SrTa2SO5 (space group Cm) by r2SCAN (remark: doubtful) → harmonic mean of the directional hole effective masses 5.333 m₀
Pb$_4$Se$_5$Sr (space group #71) by r2SCAN → harmonic mean of the directional hole effective masses 0.215 m₀
GaLiMg$_2$S$_4$ (space group #121) by r²SCAN+D4 → harmonic mean of the directional hole effective masses 0.751 m₀
K2Li4PSb (space group Pmm2) by r2SCAN → harmonic mean of the directional hole effective masses 0.426 m₀
HfPtSi (space group #216) by TASK → harmonic mean of the directional hole effective masses 0.373 m₀
CaAlGaTe4 (space group Ama2) by PBEsol → harmonic mean of the directional hole effective masses 0.426 m₀, G$_H$ 17.07 GPa, isotropic Young's modulus in the Voigt–Reuss–Hill (VRH) scheme 42.99 GPa, largest normal-mode wavenumber at the simulation cell's Brillouin-zone center 325.1 cm-1, mixing energy relative to CaAl$_2$Te$_4$ and CaGa$_2$Te$_4$ in the Cccm structure 1.069 meV/atom, VRH Poisson's ratio 0.259
AlLaSSe (space group #6) by r2SCAN → harmonic mean of the directional hole effective masses 0.625 m₀, largest normal-mode wavenumber at the simulation cell's Brillouin-zone center 401.6 cm-1
In$_2$O$_5$Sn (space group #63) by HSE06 (remark: doubtful) → harmonic mean of the directional hole effective masses 1.061 m₀
Mg2Cd4Se3STe2 (space group P1) by r2SCAN → harmonic mean of the directional hole effective masses 0.363 m₀, G$_H$ 15.47 GPa, isotropic Young's modulus in the Voigt–Reuss–Hill (VRH) scheme 41.89 GPa, largest normal-mode wavenumber at the simulation cell's Brillouin-zone center 324.4 cm-1, mixing energy relative to MgCd$_2$S$_2$Te and MgCd$_2$Se$_2$Te in the Imm2 structure 1.303 meV/atom, VRH Poisson's ratio 0.354
C$_8$PbSi$_7$ (space group #115) by optB88-vdW (remark: doubtful) → harmonic mean of the directional hole effective masses 0.818 m₀
CdO$_6$Sr$_2$Te (space group #225) by r2SCAN (remark: doubtful) → harmonic mean of the directional hole effective masses 1.292 m₀
FrRb2Ag3P2 (space group R-3m) by MS0 (remark: doubtful) → harmonic mean of the directional hole effective masses 0.711 m₀
NaLaSn2O6 (space group R3) by r2SCAN (remark: doubtful) → harmonic mean of the directional hole effective masses 1.718 m₀
BrClH$_2$K$_4$ (space group #10) by HSE06 (remark: doubtful) → harmonic mean of the directional hole effective masses 3.503 m₀
LiPbRuTa (space group #216) by r2SCAN → harmonic mean of the directional hole effective masses 0.595 m₀
Au$_2$Ba$_2$Na$_2$Se$_3$Te (space group #1) by PBEsol (remark: doubtful) → harmonic mean of the directional hole effective masses 0.662 m₀
Ca$_2$F$_2$OSe$_2$Zn$_2$ (space group #139) by r2SCAN (remark: doubtful) → harmonic mean of the directional hole effective masses 1.099 m₀
AlAs$_2$Ga$_2$P (space group #119) by r²SCAN+D4 → harmonic mean of the directional hole effective masses 0.210 m₀
GaInN$_3$Sc (space group #156) by PBEsol → harmonic mean of the directional hole effective masses 0.650 m₀, G$_H$ 105.0 GPa, isotropic Young's modulus in the Voigt–Reuss–Hill (VRH) scheme 268.6 GPa, C11 374.4 GPa, C12 140.1 GPa
RbKCa2P2 (space group P4mm) by rSCAN → harmonic mean of the directional hole effective masses 1.088 m₀
triclinic Ga4 S1 Se1 Te4 (space group P1) by vdW-DF-cx → harmonic mean of the directional hole effective masses 0.306 m₀
lithium rubidium sulphate (RbLiSO$_4$) (space group #216) by rMGGAC (remark: doubtful) → harmonic mean of the directional hole effective masses 2.817 m₀
O$_8$SeTe$_3$ (space group #6) by SCAN+rVV10 → harmonic mean of the directional hole effective masses 1.465 m₀
ordered Ca$_{0.25}$Sr$_{0.75}$S (space group #123) by LDA → harmonic mean of the directional hole effective masses 0.474 m₀, G$_H$ 38.42 GPa, isotropic Young's modulus in the Voigt–Reuss–Hill (VRH) scheme 95.03 GPa, C11 108.2 GPa, C12 52.03 GPa
Al$_2$InP$_3$ (space group #44) by GLLB-SC → harmonic mean of the directional hole effective masses 0.381 m₀
BeBi$_2$K$_4$ (space group #166) by HLE16 (remark: doubtful) → harmonic mean of the directional hole effective masses 2.567 m₀
LaSe$_4$Y (space group #12) by LDA (remark: doubtful) → harmonic mean of the directional hole effective masses 0.848 m₀
Al$_2$F$_9$Sc (space group #164) by r2SCAN (remark: doubtful) → harmonic mean of the directional hole effective masses 2.766 m₀
GaI$_5$Rb$_4$ (space group #79) by SCAN → harmonic mean of the directional hole effective masses 2.006 m₀
BeS$_3$Se$_2$Zn$_4$ (space group #160) by vdW-DF2 → harmonic mean of the directional hole effective masses 0.342 m₀
Sb2S2Te (space group R3m) by LDA → harmonic mean of the directional hole effective masses 0.178 m₀
KRhTe$_2$ (space group #166) by LDA → harmonic mean of the directional hole effective masses 0.577 m₀